Simulation summary

1. TaW3Mo4 (Immm), (010) surface, 4.5 Å film: EAM (force field) γ_surf 2.31 J m⁻²
2. Fe3Ni(0001) slab (R-3m, No. 166), 5.7 Å thin film: MEAM (force field) γ_surf 2.40 J m⁻²